Relaxed structures from a DFT study of these cases:
- Al on In's site with added F near the interface of amorphous HfO2 on amorphous In2O3
- Al on In's site near the interface of amorphous HfO2 on amorphous In2O3

They can include metastable forms and reference structures, such as a clean host or a free molecule. Learned potentials proposed many of the starting structures, and made any amorphous part.

A periodic cell (AlFHf40In51O158, charge -1), relaxed in r2SCAN:
251
Lattice="11 0 0 0 11 0 0 0 26.2338" pbc="T T T"
O 9.546 7.117 0.248
Hf 7.72 8.127 0.21
O 5.849 9.433 0.243
Hf 5.652 5.438 0.34
O 0.034 4.553 0.367
In 1.861 5.659 0.5
O 3.953 6.406 0.496
O 1.066 0.816 0.561
In 9.86 0.221 0.665
O 7.75 0.825 0.728
O 2.729 3.654 1
O 2.801 9.643 1.109
In 5.744 0.31 1.382
In 0.748 2.91 1.443
In 4.319 8.246 1.4
O 3.784 1.235 1.584
O 6.529 7.136 1.611
O 8.692 9.295 1.653
In 10.769 8.249 1.84
O 9.884 1.984 1.93
O 1.578 7.164 2.04
In 7.93 2.916 2.073
O 5.614 4.581 2.129
In 2.119 0.125 2.454
O 6.115 1.996 2.598
In 4.2 3.04 2.679
O 0.964 4.671 2.92
O 0.207 10.126 2.96
O 8.27 4.771 3.075
O 5.668 10.134 3.207
O 1.326 1.906 3.277
O 4.324 7.409 3.377
In 7.568 9.219 3.357
In 6.455 5.993 3.473
In 10.187 5.352 3.733
In 2.365 6.326 3.765
O 10.234 7.534 3.825
In 10.25 1.492 3.997
O 8.218 2.074 4.109
O 3.475 4.461 4.154
In 6.322 0.944 4.539
O 7.285 7.587 4.478
O 2.657 10.424 4.469
O 4.307 1.966 4.584
In 1.571 3.508 4.702
In 4.232 8.959 4.833
O 10.437 3.401 4.938
In 0.717 9.35 4.86
O 7.968 10.516 4.907
O 2.247 7.92 5.23
O 6.319 5.067 5.422
In 8.107 3.693 5.49
O 1.24 5.476 5.56
O 9.243 5.514 5.645
O 10.764 0.414 5.691
In 4.722 3.698 5.817
In 8.989 7.497 5.759
In 3.272 0.768 6.075
O 6.511 2.389 6.133
O 5.125 10.638 6.098
O 1.747 2.166 6.261
O 10.396 8.887 6.464
O 4.612 7.921 6.642
In 9.016 10.557 6.671
In 2.512 6.616 6.965
In 10.642 4.645 7.065
Al 0.551 1.126 7.213
O 4.109 5.179 7.234
In 5.928 6.35 7.233
O 7.554 7.965 7.211
O 8.957 3.347 7.356
O 4.13 2.342 7.46
O 1.887 10.935 7.669
In 5.774 9.357 7.846
In 5.998 1.453 7.881
F 0.172 2.545 8.125
O 1.508 4.941 8.124
O 7.449 10.86 8.072
O 10.032 6.4 8.226
O 10.295 0.121 8.266
O 1.681 7.656 8.549
In 0.411 9.264 8.57
In 2.936 3.582 8.652
O 7.167 5.265 8.652
O 4.755 10.973 8.961
In 8.263 7.166 9.081
O 5.895 7.708 9.129
In 8.665 3.48 9.361
O 6.57 2.405 9.647
O 9.577 8.876 9.648
In 2.73 0.288 9.68
In 0.638 6.066 9.668
In 8.731 10.834 9.945
O 2.015 2.209 9.954
O 10.395 4.391 10.032
O 4.054 4.301 10.205
In 6.033 4.522 10.242
O 1.349 9.948 10.44
O 9.342 1.802 10.625
In 5.689 0.739 10.836
O 6.787 9.968 10.83
In 0.39 2.91 11.07
O 7.938 7.303 11.18
In 5.688 8.016 11.183
O 7.834 4.266 11.319
O 3.585 7.452 11.289
O 0.442 7.183 11.413
O 3.764 0.632 11.531
O 1.647 4.806 11.542
O 5.737 5.919 11.815
In 9.695 8.291 11.794
In 1.999 8.6 11.885
In 3.629 5.437 11.985
O 9.1 10.315 12.04
In 8.313 2.593 12.435
O 6.772 1.193 12.509
O 1.017 1.618 12.793
In 7.685 5.876 12.758
In 3.151 2.065 12.88
O 10.245 3.674 12.863
In 0.221 5.533 12.953
O 4.389 3.667 13.118
O 5.847 8.703 13.204
In 7.243 10.263 13.21
In 10.531 0.022 13.331
O 0.224 9.066 13.306
O 9.507 6.815 13.41
O 3.113 9.047 13.6
O 9.288 1.578 14.029
O 7.19 3.513 14.163
O 3.996 6.083 14.185
O 1.515 4.071 14.289
O 3.661 1.039 14.625
Hf 0.158 2.688 14.602
O 6.722 6.048 14.594
O 0.803 6.533 14.73
Hf 4.547 8.107 14.725
O 8.748 9.331 14.667
Hf 5.372 4.34 14.79
In 2.266 10.455 14.84
Hf 10.46 8.072 15.122
O 6.9 0.38 15.151
O 0.517 0.563 15.166
Hf 2.417 5.547 15.529
Hf 7.945 2.235 15.603
O 9.684 3.662 15.64
O 1.206 8.88 15.75
O 3.585 3.89 15.939
O 6.197 8.456 15.862
O 3.882 9.778 16.101
Hf 4.939 0.646 16.194
O 5.901 2.631 16.258
O 9.245 6.561 16.272
O 3.358 7.218 16.344
Hf 7.161 6.854 16.447
Hf 8.083 10.099 16.477
O 9.135 0.858 16.599
O 0.892 2.478 16.619
O 5.702 5.378 16.704
O 10.055 9.415 16.898
Hf 9.411 4.76 17.278
Hf 0.092 0.778 17.391
O 1.731 5.091 17.378
Hf 2.287 8.55 17.391
O 8.048 3.257 17.465
O 6.263 10.744 17.487
O 3.67 1.197 17.631
Hf 2.575 3.152 17.642
O 7.861 8.393 17.768
O 1.529 10.441 17.895
Hf 6.246 4.005 17.989
O 0.668 7.516 18.14
O 7.658 5.634 18.241
O 4.406 3.466 18.556
O 10.611 4.468 18.795
Hf 9.918 8.636 18.795
O 8.492 10.4 18.826
O 10.091 1.568 19.045
O 1.508 1.695 18.961
Hf 6.587 9.688 19.119
O 3.189 9.064 19.207
Hf 2.936 0.178 19.364
Hf 1.215 5.843 19.366
O 5.856 7.847 19.362
O 2.14 3.914 19.639
O 3.158 6.286 19.568
O 9.087 7.187 19.895
O 4.98 10.737 19.907
Hf 0.249 2.939 20.131
O 6.155 4.464 20.08
Hf 7.167 6.4 20.201
O 10.511 9.897 20.247
Hf 8.96 0.601 20.434
Hf 4.107 3.679 20.524
Hf 4.048 7.682 20.499
O 7.223 1.796 20.6
O 0.538 7.414 20.663
O 3.685 1.714 20.784
O 7.196 10.239 21.062
O 0.297 4.911 21.19
O 1.944 10.759 21.207
O 8.444 5.131 21.288
O 9.597 2.488 21.352
Hf 5.638 0.778 21.531
O 5.502 6.646 21.49
Hf 0.866 9.102 21.718
Hf 7.47 3.484 21.836
Hf 9.921 6.527 21.831
O 1.109 2.471 21.991
O 3.21 4.718 21.989
O 7.82 7.59 21.983
O 2.813 8.072 22.036
O 5.389 2.851 22.152
O 9.344 0.116 22.382
O 10.034 8.52 22.632
O 4.279 10.925 22.729
Hf 2.485 1.058 22.818
Hf 8.063 9.55 22.88
Hf 1.332 4.437 23.017
O 6.479 4.775 23.2
O 0.676 6.454 23.212
Hf 10.246 1.78 23.297
Hf 6.502 6.796 23.362
O 6.813 0.305 23.534
O 8.218 2.759 23.522
Hf 4.461 4.386 23.621
O 6.171 8.823 23.62
O 0.829 0.592 23.816
O 3.01 2.812 23.819
O 1.182 9.034 23.804
O 9.237 6.27 23.88
O 4.573 6.429 23.931
O 10.76 3.657 23.992
Hf 2.649 7.308 23.986
O 2.517 5.219 24.515
Hf 5.049 10.291 24.531
Hf 10.497 7.864 24.667
O 8.594 8.986 24.789
O 3.153 0.41 24.861
O 3.549 8.897 24.904
O 9.397 1.129 25.044
Hf 7.458 1.748 25.119
In 9.417 4.757 25.336
O 6.922 6.536 25.395
O 5 3.859 25.509
O 5.501 1.109 25.586
O 1.31 7.378 25.599
Hf 1.799 10.068 25.56
In 3.552 2.218 25.879
O 7.837 3.612 26.204
O 10.885 9.473 26.215

A periodic cell (AlFHf40In51O158, charge -1), relaxed in r2SCAN:
251
Lattice="11 0 0 0 11 0 0 0 26.2338" pbc="T T T"
O 10.871 9.483 -0.001
Hf 7.701 8.134 0.212
Hf 5.628 5.449 0.348
O 9.525 7.125 0.254
O 5.831 9.448 0.262
O 0.008 4.563 0.407
In 1.838 5.673 0.528
O 3.93 6.417 0.505
O 1.052 0.825 0.574
In 9.838 0.229 0.662
O 7.731 0.848 0.749
O 2.716 3.664 1.007
O 2.787 9.662 1.113
In 5.726 0.326 1.4
In 4.296 8.257 1.409
In 0.744 2.912 1.457
O 3.773 1.253 1.604
O 6.513 7.147 1.624
O 8.675 9.304 1.662
O 9.88 1.973 1.942
In 10.749 8.264 1.855
In 7.924 2.899 2.084
O 5.588 4.586 2.135
O 1.564 7.2 2.055
In 2.11 0.132 2.462
O 6.102 2.003 2.635
In 4.182 3.052 2.707
O 1.003 4.713 2.933
O 8.281 4.79 2.985
O 0.198 10.137 3.004
O 5.636 10.151 3.231
O 1.34 1.918 3.29
In 7.52 9.215 3.345
O 4.292 7.444 3.384
In 6.496 5.957 3.465
In 10.169 5.329 3.692
In 2.365 6.351 3.779
O 10.196 7.498 3.808
In 10.254 1.458 3.996
O 8.212 2.063 4.141
O 3.47 4.474 4.186
O 7.247 7.584 4.478
O 2.654 10.453 4.497
In 6.32 0.958 4.577
O 4.309 1.992 4.635
In 1.557 3.525 4.719
O 10.415 3.414 4.816
In 4.239 8.99 4.845
In 0.743 9.384 4.903
O 7.955 10.493 4.908
O 2.255 7.929 5.263
O 6.393 5.028 5.415
In 8.202 3.634 5.581
O 1.249 5.483 5.616
O 10.755 0.412 5.722
O 9.253 5.503 5.672
In 8.987 7.501 5.695
In 4.749 3.719 5.843
In 3.23 0.805 6.103
O 5.119 10.69 6.13
O 6.552 2.406 6.208
O 1.653 2.195 6.304
O 10.401 8.863 6.465
O 4.658 7.948 6.64
In 9.001 10.524 6.67
In 2.583 6.622 6.998
In 10.718 4.782 7.087
O 4.179 5.221 7.206
In 5.994 6.347 7.195
O 7.601 7.942 7.204
Al 0.524 1.113 7.284
O 9.29 3.216 7.366
O 4.088 2.351 7.489
O 1.891 10.933 7.702
In 5.95 1.411 7.89
In 5.794 9.332 7.872
O 7.436 10.836 8.072
O 1.575 4.915 8.169
O 10.261 0.094 8.265
O 10.11 6.437 8.297
F 0.561 2.295 8.569
O 7.266 5.188 8.602
O 1.726 7.648 8.575
In 0.39 9.21 8.577
In 2.904 3.499 8.763
O 4.734 10.94 8.961
In 8.293 7.145 9.089
O 5.945 7.638 9.118
In 8.712 3.459 9.341
O 6.548 2.376 9.646
In 2.723 0.242 9.724
In 0.724 6.04 9.738
O 9.572 8.863 9.662
O 10.452 4.352 10.006
In 8.726 10.813 9.952
O 4.082 4.462 10.114
In 6.068 4.518 10.206
O 2.325 2.224 10.398
O 1.3 9.938 10.446
O 9.342 1.782 10.622
In 5.69 0.661 10.828
O 6.8 9.91 10.779
In 0.395 2.882 11.097
O 7.954 7.263 11.184
In 5.705 7.981 11.181
O 7.86 4.248 11.289
O 3.6 7.456 11.298
O 0.45 7.198 11.442
O 1.648 4.838 11.539
O 3.807 0.329 11.594
O 5.757 5.885 11.819
In 9.691 8.281 11.812
In 2.011 8.611 11.892
In 3.644 5.428 11.979
O 9.075 10.301 12.053
In 8.297 2.573 12.419
O 6.767 1.157 12.486
In 3.163 1.97 12.703
O 0.986 1.589 12.822
In 7.697 5.837 12.769
O 10.238 3.672 12.852
In 0.222 5.535 12.982
O 4.341 3.624 13.085
O 5.837 8.691 13.197
In 7.229 10.244 13.236
O 0.208 9.069 13.325
In 10.495 0.012 13.362
O 9.502 6.806 13.426
O 3.083 9.02 13.627
O 9.264 1.584 14.03
O 7.161 3.502 14.129
O 3.991 6.064 14.185
O 1.457 4.114 14.307
O 3.651 1.048 14.571
Hf 0.146 2.688 14.604
O 6.716 6.031 14.594
Hf 4.531 8.099 14.725
O 8.735 9.338 14.681
Hf 5.332 4.319 14.764
O 0.8 6.566 14.75
In 2.254 10.476 14.827
O 6.877 0.383 15.147
Hf 10.455 8.084 15.139
O 0.493 0.564 15.192
Hf 2.402 5.554 15.538
Hf 7.923 2.244 15.596
O 9.654 3.666 15.632
O 1.19 8.913 15.764
O 3.557 3.886 15.934
O 6.18 8.457 15.858
O 3.863 9.79 16.097
Hf 4.906 0.655 16.168
O 5.876 2.641 16.238
O 9.231 6.566 16.282
O 3.343 7.229 16.341
Hf 7.143 6.852 16.44
Hf 8.058 10.109 16.488
O 9.106 0.869 16.602
O 0.861 2.49 16.626
O 5.674 5.38 16.689
O 10.037 9.437 16.914
Hf 9.389 4.76 17.275
Hf 0.067 0.779 17.393
O 1.718 5.101 17.386
Hf 2.274 8.566 17.392
O 8.018 3.265 17.46
O 6.232 10.754 17.481
O 3.636 1.202 17.612
Hf 2.551 3.155 17.642
O 7.839 8.4 17.77
O 1.502 10.445 17.92
Hf 6.215 4.014 17.978
O 0.653 7.527 18.141
O 7.631 5.64 18.237
O 4.383 3.463 18.558
O 10.589 4.476 18.795
Hf 9.898 8.644 18.802
O 8.463 10.412 18.831
O 1.487 1.706 18.966
O 10.068 1.576 19.051
Hf 6.558 9.703 19.119
O 3.18 9.075 19.211
Hf 2.914 0.19 19.367
Hf 1.193 5.853 19.367
O 5.834 7.861 19.373
O 2.117 3.924 19.644
O 3.138 6.292 19.577
O 9.065 7.191 19.899
O 4.959 10.762 19.906
Hf 0.227 2.949 20.133
O 6.129 4.476 20.076
Hf 7.144 6.408 20.197
O 10.482 9.905 20.257
Hf 8.937 0.61 20.439
Hf 4.083 3.692 20.525
Hf 4.026 7.69 20.507
O 7.202 1.806 20.609
O 0.514 7.426 20.665
O 3.657 1.727 20.794
O 7.169 10.249 21.07
O 0.272 4.922 21.196
O 1.922 10.767 21.212
O 8.418 5.143 21.295
O 9.576 2.499 21.357
Hf 5.614 0.791 21.536
O 5.482 6.652 21.495
Hf 0.844 9.111 21.725
Hf 7.446 3.495 21.841
Hf 9.897 6.537 21.835
O 1.083 2.481 22.001
O 3.186 4.728 21.995
O 7.799 7.602 21.99
O 2.79 8.081 22.045
O 5.367 2.864 22.154
O 9.321 0.127 22.389
O 10.013 8.529 22.64
O 4.259 10.935 22.737
Hf 2.465 1.07 22.823
Hf 8.041 9.56 22.886
Hf 1.309 4.448 23.024
O 6.458 4.783 23.21
O 0.656 6.465 23.215
Hf 10.226 1.793 23.3
Hf 6.479 6.804 23.365
O 6.789 0.315 23.544
O 8.196 2.764 23.524
Hf 4.438 4.397 23.625
O 6.153 8.831 23.638
O 0.81 0.603 23.826
O 2.993 2.82 23.826
O 1.159 9.043 23.815
O 9.22 6.277 23.89
O 4.551 6.44 23.937
O 10.742 3.667 24.011
Hf 2.627 7.315 23.996
O 2.495 5.227 24.522
Hf 5.031 10.304 24.541
Hf 10.477 7.871 24.674
O 8.579 9 24.798
O 3.137 0.425 24.872
O 3.527 8.909 24.913
O 9.373 1.135 25.049
Hf 7.439 1.763 25.126
In 9.402 4.772 25.358
O 6.898 6.546 25.402
O 4.983 3.872 25.514
O 5.485 1.12 25.601
O 1.286 7.378 25.608
Hf 1.781 10.083 25.563
In 3.54 2.232 25.889
O 7.824 3.613 26.209

A periodic cell (AlFHf40In51O158, net moment 1 μB), relaxed in r2SCAN:
251
Lattice="11 0 0 0 11 0 0 0 26.2338" pbc="T T T"
Hf 7.733 8.149 0.203
Hf 5.636 5.458 0.329
O 9.536 7.164 0.254
O 5.833 9.485 0.264
O 0.004 4.57 0.389
In 1.835 5.67 0.483
O 3.931 6.429 0.477
O 1.057 0.852 0.607
In 9.844 0.269 0.669
O 7.728 0.929 0.757
O 2.694 3.681 1.032
O 2.758 9.655 1.137
In 4.304 8.28 1.338
In 5.732 0.362 1.406
In 0.725 2.945 1.512
O 3.766 1.27 1.606
O 6.537 7.166 1.596
O 8.685 9.416 1.596
In 10.772 8.336 1.861
O 9.893 1.991 1.983
In 7.923 2.896 2.055
O 5.545 4.643 2.133
O 1.481 7.118 2.065
In 2.106 0.168 2.476
O 6.085 2.054 2.636
In 4.164 3.086 2.706
O 0.854 4.633 2.989
O 0.255 10.13 3.079
O 8.177 4.733 3.162
O 4.298 7.461 3.337
In 7.647 9.263 3.34
O 5.732 10.207 3.253
O 1.309 1.936 3.396
In 6.348 6.09 3.455
O 9.884 7.571 3.645
In 10.108 5.455 3.661
In 2.352 6.386 3.778
In 10.249 1.51 4.084
O 8.231 2.054 4.097
O 3.404 4.506 4.18
O 7.067 7.722 4.508
O 2.764 10.52 4.487
In 6.356 0.963 4.554
O 4.29 2.028 4.614
In 1.5 3.571 4.801
In 4.321 9.023 4.8
O 8.091 10.505 4.943
In 0.856 9.59 5.044
O 10.334 3.456 5.103
O 2.266 8.006 5.227
In 8.061 3.807 5.332
O 6.266 5.14 5.388
O 1.177 5.596 5.533
O 9.191 5.665 5.59
In 8.894 7.66 5.647
O 10.896 0.513 5.807
In 4.727 3.74 5.811
In 3.279 0.853 6.107
O 6.571 2.449 6.1
O 5.204 10.744 6.142
O 1.795 2.37 6.514
O 10.412 8.902 6.467
O 4.608 8.016 6.633
In 9.142 10.642 6.716
In 2.487 6.674 6.942
In 10.558 4.823 6.995
O 4.064 5.234 7.198
In 5.889 6.423 7.159
O 7.55 8.006 7.207
Al 0.648 1.276 7.533
O 4.226 2.37 7.465
O 8.511 3.895 7.493
O 1.943 10.89 7.589
F 10.473 2.596 7.732
In 6.057 1.447 7.831
In 5.811 9.397 7.842
O 1.437 4.926 8.064
O 7.531 10.893 8.085
O 10.031 6.414 8.317
O 10.385 0.119 8.394
In 2.87 3.549 8.513
O 7.092 5.321 8.568
O 1.685 7.627 8.577
In 0.416 9.228 8.601
O 4.783 10.989 8.974
In 8.242 7.19 9.062
O 5.899 7.723 9.11
O 1.53 1.997 9.297
In 8.727 3.354 9.467
In 2.745 0.271 9.619
O 6.642 2.385 9.612
In 0.655 5.999 9.669
O 9.583 8.852 9.678
O 10.45 4.289 10.037
In 8.699 10.78 9.992
O 4.005 4.162 10.129
In 6.003 4.442 10.157
O 1.425 9.91 10.437
O 9.36 1.723 10.689
O 6.72 9.991 10.84
In 5.638 0.8 10.851
In 0.419 2.78 11.048
O 7.916 7.288 11.164
In 5.668 7.99 11.159
O 7.817 4.224 11.289
O 3.57 7.385 11.27
O 3.657 1.076 11.354
O 0.461 7.088 11.422
O 1.678 4.645 11.526
O 5.73 5.864 11.704
In 9.698 8.221 11.799
In 3.648 5.369 11.936
In 1.996 8.537 11.888
O 9.066 10.241 12.061
O 6.755 1.18 12.514
In 8.3 2.579 12.478
O 0.991 1.539 12.741
In 7.652 5.851 12.722
O 10.246 3.614 12.868
In 0.221 5.449 12.917
In 3.068 2.198 13.029
O 4.47 3.675 13.104
O 5.848 8.647 13.18
In 7.212 10.234 13.202
O 0.225 8.996 13.279
O 9.498 6.744 13.386
In 10.491 10.942 13.36
O 3.141 9.045 13.563
O 9.282 1.53 14.04
O 7.222 3.492 14.187
O 1.606 3.915 14.228
O 3.986 6.059 14.155
O 3.67 0.997 14.609
Hf 0.142 2.628 14.601
O 6.7 6.03 14.564
O 0.791 6.418 14.705
Hf 4.547 8.066 14.711
O 8.775 9.286 14.664
Hf 5.4 4.316 14.799
In 2.268 10.415 14.827
O 6.908 0.337 15.145
O 0.522 0.524 15.144
Hf 10.46 8.001 15.118
Hf 2.434 5.497 15.509
Hf 7.949 2.191 15.626
O 9.704 3.618 15.651
O 1.211 8.814 15.715
O 6.199 8.427 15.838
O 3.606 3.853 15.927
O 3.876 9.739 16.093
Hf 4.943 0.612 16.198
O 5.912 2.592 16.262
O 9.243 6.521 16.25
O 3.356 7.17 16.325
Hf 7.167 6.83 16.439
Hf 8.097 10.053 16.475
O 9.146 0.817 16.603
O 0.908 2.433 16.605
O 5.719 5.352 16.702
O 10.062 9.361 16.896
Hf 9.413 4.73 17.28
Hf 0.099 0.757 17.406
O 1.741 5.052 17.36
Hf 2.296 8.52 17.375
O 8.055 3.225 17.475
O 6.27 10.715 17.482
O 3.677 1.169 17.629
Hf 2.581 3.123 17.645
O 7.854 8.361 17.758
O 1.536 10.413 17.87
Hf 6.255 3.982 17.999
O 0.679 7.482 18.121
O 7.668 5.612 18.239
O 4.409 3.451 18.552
O 10.617 4.451 18.79
Hf 9.94 8.618 18.808
O 8.501 10.368 18.828
O 10.09 1.558 19.045
O 1.507 1.67 18.958
Hf 6.59 9.671 19.122
O 3.18 9.041 19.198
Hf 2.936 0.153 19.368
Hf 1.218 5.827 19.359
O 5.85 7.835 19.359
O 2.139 3.893 19.634
O 3.161 6.263 19.567
O 9.078 7.185 19.899
O 4.975 10.712 19.91
Hf 0.249 2.926 20.134
O 6.154 4.458 20.079
Hf 7.164 6.394 20.199
O 10.527 9.9 20.242
Hf 8.952 0.597 20.433
Hf 4.104 3.674 20.521
Hf 4.043 7.667 20.497
O 7.216 1.797 20.599
O 0.527 7.416 20.639
O 3.692 1.705 20.771
O 7.194 10.245 21.061
O 0.297 4.91 21.185
O 1.947 10.756 21.215
O 8.439 5.133 21.297
O 9.591 2.486 21.35
Hf 5.628 0.777 21.527
O 5.498 6.637 21.486
Hf 0.869 9.096 21.716
Hf 7.46 3.487 21.837
Hf 9.919 6.529 21.832
O 1.104 2.466 21.994
O 3.204 4.713 21.987
O 7.811 7.597 21.986
O 2.811 8.07 22.036
O 5.381 2.854 22.153
O 9.34 0.119 22.38
O 10.033 8.524 22.626
O 4.27 10.94 22.74
Hf 2.474 1.062 22.831
Hf 8.057 9.556 22.88
Hf 1.329 4.444 23.015
O 6.47 4.78 23.209
O 0.681 6.468 23.2
Hf 10.237 1.786 23.3
Hf 6.486 6.808 23.36
O 6.803 0.324 23.538
O 8.219 2.783 23.528
Hf 4.453 4.391 23.619
O 6.166 8.839 23.632
O 0.821 0.608 23.843
O 2.996 2.82 23.826
O 1.182 9.051 23.807
O 9.246 6.283 23.887
O 4.56 6.436 23.925
O 10.76 3.662 23.993
Hf 2.644 7.321 23.993
O 2.503 5.23 24.518
Hf 5.046 10.317 24.541
Hf 10.49 7.882 24.67
O 8.601 9.012 24.783
O 3.147 0.427 24.88
O 3.546 8.91 24.931
O 9.369 1.142 25.047
Hf 7.434 1.78 25.114
In 9.413 4.757 25.324
O 6.905 6.57 25.388
O 4.973 3.874 25.518
O 5.487 1.136 25.594
O 1.3 7.399 25.604
Hf 1.791 10.085 25.567
In 3.521 2.243 25.897
O 7.815 3.657 26.208
O 10.885 9.512 26.23

A periodic cell (AlFHf40In51O158, net moment 1 μB), relaxed in r2SCAN:
251
Lattice="11 0 0 0 11 0 0 0 26.2338" pbc="T T T"
O 7.782 3.687 0.016
O 9.542 7.119 0.244
Hf 7.707 8.115 0.209
Hf 5.746 5.378 0.347
O 5.817 9.398 0.288
O 0.025 4.557 0.384
In 1.88 5.636 0.456
O 4.013 6.329 0.484
O 1.032 0.825 0.573
In 9.822 0.227 0.666
O 7.718 0.86 0.736
O 2.717 3.642 1.008
O 2.746 9.656 1.099
In 4.203 8.208 1.309
In 5.72 0.291 1.399
In 0.73 2.905 1.445
O 3.767 1.227 1.593
O 6.644 7.026 1.601
O 8.682 9.324 1.633
In 10.786 8.237 1.816
O 9.866 1.985 1.951
O 1.615 7.152 2.005
In 7.91 2.902 2.105
O 5.643 4.53 2.147
In 2.1 0.12 2.462
O 6.107 1.964 2.635
In 4.202 3.023 2.683
O 0.963 4.66 2.942
O 0.216 10.088 2.981
O 8.256 4.712 3.227
O 1.304 1.893 3.292
O 4.339 7.41 3.316
In 7.555 9.23 3.323
O 5.66 10.152 3.255
In 6.413 5.99 3.474
In 2.385 6.307 3.732
In 10.203 5.341 3.781
O 10.194 7.508 3.781
In 10.246 1.478 4.018
O 8.225 2.032 4.142
O 3.49 4.467 4.15
O 7.198 7.619 4.467
O 2.666 10.413 4.484
In 6.329 0.931 4.563
O 4.279 1.972 4.6
In 1.597 3.487 4.696
In 4.263 8.956 4.79
In 0.733 9.338 4.881
O 7.979 10.46 4.926
O 10.448 3.394 4.983
O 2.263 7.891 5.197
O 6.313 5.088 5.437
In 8.107 3.722 5.465
O 1.25 5.446 5.57
O 10.774 0.382 5.706
O 9.297 5.558 5.733
In 8.93 7.535 5.652
In 4.727 3.697 5.819
In 3.266 0.762 6.08
O 6.506 2.409 6.128
O 5.137 10.66 6.121
O 1.736 2.168 6.29
O 10.395 8.823 6.479
O 4.623 7.934 6.62
In 9.025 10.518 6.683
In 2.513 6.597 6.932
In 10.689 4.543 7.044
Al 0.547 1.111 7.224
O 4.107 5.179 7.24
In 5.928 6.355 7.219
O 7.587 7.924 7.22
O 8.93 3.354 7.347
O 4.131 2.334 7.462
O 1.882 10.924 7.682
In 5.757 9.368 7.841
In 6.001 1.446 7.867
F 0.127 2.53 8.131
O 1.505 4.914 8.14
O 7.452 10.853 8.076
O 10.291 0.106 8.281
O 10.011 6.172 8.494
O 1.627 7.616 8.504
In 2.949 3.563 8.646
In 0.423 9.273 8.593
O 7.138 5.281 8.676
O 4.746 10.979 8.967
In 8.184 7.191 9.137
O 5.889 7.731 9.134
In 8.588 3.511 9.337
O 6.545 2.424 9.634
O 9.566 8.845 9.629
In 2.724 0.302 9.69
In 0.837 6.041 9.771
O 1.964 2.217 9.936
In 8.73 10.841 9.938
O 10.323 4.492 10.004
O 4.011 4.322 10.218
In 5.989 4.535 10.26
O 1.36 9.939 10.437
O 9.341 1.858 10.597
In 5.678 0.757 10.832
O 6.777 9.985 10.832
In 0.341 2.901 11.053
O 7.9 7.343 11.219
In 5.641 8.041 11.193
O 7.801 4.294 11.315
O 3.529 7.451 11.265
O 0.441 7.201 11.443
O 3.752 0.676 11.525
O 1.611 4.819 11.509
O 5.707 5.947 11.816
In 9.685 8.3 11.797
In 1.981 8.628 11.93
In 3.611 5.452 12.019
O 9.108 10.339 12.007
In 8.293 2.625 12.428
O 6.773 1.213 12.496
O 0.995 1.635 12.795
O 10.233 3.694 12.801
In 7.649 5.898 12.778
In 3.123 2.086 12.893
In 0.194 5.553 12.974
O 4.367 3.689 13.12
O 5.822 8.731 13.198
In 7.23 10.28 13.195
O 0.212 9.078 13.309
In 10.475 0.014 13.389
O 9.481 6.831 13.416
O 3.114 9.078 13.611
O 9.276 1.621 14.02
O 7.175 3.552 14.156
O 3.965 6.111 14.18
O 1.49 4.108 14.26
O 3.644 1.064 14.63
Hf 0.149 2.705 14.596
O 6.672 6.086 14.603
O 8.765 9.41 14.632
O 0.777 6.556 14.744
Hf 4.543 8.138 14.744
Hf 5.351 4.362 14.802
In 2.257 10.482 14.857
O 6.884 0.409 15.143
Hf 10.444 8.096 15.134
O 0.502 0.587 15.175
Hf 2.398 5.575 15.535
Hf 7.929 2.26 15.595
O 9.674 3.698 15.613
O 1.194 8.905 15.747
O 6.219 8.504 15.844
O 3.558 3.915 15.932
O 3.881 9.799 16.102
Hf 4.928 0.672 16.199
O 5.884 2.66 16.25
O 9.21 6.586 16.262
O 3.346 7.242 16.346
Hf 7.14 6.878 16.465
Hf 8.06 10.123 16.472
O 9.12 0.882 16.59
O 0.876 2.509 16.606
O 5.68 5.397 16.714
O 10.023 9.415 16.884
Hf 9.398 4.782 17.265
Hf 0.075 0.815 17.398
O 8.038 3.282 17.448
O 1.709 5.114 17.376
Hf 2.261 8.567 17.399
O 6.254 10.777 17.489
O 3.65 1.221 17.629
Hf 2.557 3.178 17.647
O 7.839 8.417 17.772
O 1.502 10.463 17.889
Hf 6.235 4.023 17.995
O 0.641 7.534 18.129
O 7.647 5.652 18.241
O 4.389 3.49 18.552
O 10.59 4.488 18.788
Hf 9.895 8.66 18.797
O 8.479 10.425 18.822
O 10.065 1.596 19.049
O 1.483 1.723 18.951
Hf 6.572 9.714 19.122
O 3.167 9.097 19.199
O 5.836 7.873 19.348
Hf 2.916 0.203 19.364
Hf 1.191 5.864 19.363
O 3.129 6.323 19.548
O 2.121 3.937 19.638
O 9.062 7.217 19.897
O 4.961 10.758 19.908
Hf 0.224 2.964 20.134
O 6.139 4.481 20.08
Hf 7.147 6.422 20.198
O 10.491 9.923 20.247
Hf 8.941 0.622 20.44
Hf 4.092 3.697 20.523
Hf 4.026 7.711 20.484
O 7.204 1.817 20.606
O 0.512 7.436 20.65
O 3.665 1.734 20.783
O 7.181 10.262 21.066
O 0.273 4.928 21.187
O 1.921 10.785 21.205
O 8.425 5.152 21.283
O 9.573 2.509 21.363
Hf 5.618 0.8 21.532
O 5.476 6.669 21.466
Hf 0.845 9.123 21.71
Hf 7.451 3.508 21.842
Hf 9.902 6.544 21.829
O 1.086 2.488 21.991
O 3.189 4.733 21.984
O 7.797 7.607 21.99
O 2.793 8.108 22.021
O 5.37 2.869 22.153
O 9.325 0.137 22.391
O 10.017 8.536 22.627
O 4.262 10.944 22.735
Hf 2.462 1.077 22.817
Hf 8.05 9.566 22.887
Hf 1.314 4.45 23.01
O 6.449 4.805 23.188
O 0.682 6.478 23.189
Hf 10.221 1.804 23.308
Hf 6.448 6.828 23.345
O 8.194 2.802 23.545
O 6.796 0.337 23.55
Hf 4.438 4.404 23.621
O 6.149 8.855 23.621
O 0.806 0.616 23.829
O 2.99 2.827 23.817
O 1.163 9.057 23.799
O 9.258 6.276 23.881
O 4.526 6.457 23.887
O 10.75 3.676 24.002
Hf 2.62 7.328 23.965
O 2.5 5.228 24.515
Hf 5.022 10.306 24.532
Hf 10.483 7.875 24.661
O 8.583 8.992 24.787
O 3.131 0.428 24.858
O 3.526 8.904 24.926
O 9.362 1.164 25.058
Hf 7.42 1.771 25.122
In 9.411 4.775 25.35
O 6.9 6.558 25.357
O 5.01 3.837 25.491
Hf 1.759 10.101 25.544
O 5.478 1.093 25.608
O 1.295 7.378 25.593
In 3.543 2.225 25.879
O 10.863 9.484 26.213
